Formula & Symmetry & Method & Calculated min. direct gap [eV] \\
\hline
CsRbSc₂O₄ & P-6m2, no. 187 & HSE06 & 4.66 \\
CaHfN₂ & P6₃mc, no. 186 & r2SCAN & 1.90 \\
InSnS₂Cl & Pnma, no. 62 & r²SCAN+rVV10 & 2.23 \\
K₄TlVMo₂O₁₂ & P-1, no. 2 & r2SCAN & 2.92 \\